{"compound": "tetragonal PdIrBa2N", "space_group": "P4/mmm", "system": "iridium-193 Mössbauer spectra", "method": "r2SCAN+rVV10", "Ir quadrupole splitting [mm/s]": -10.31, "EFG tensor eigenvalue Vzz for Ir [×10²¹ V/m²]": -66.9, "(Vxx − Vyy)/Vzz at the Ir site": 0.00}
{"compound": "triclinic AgSeO3", "space_group": "P-1", "method": "r2SCAN+rVV10 shifted to the HSE06 gap", "linear absorption coefficient (direct transitions, 589 nm) [per μm]": 58}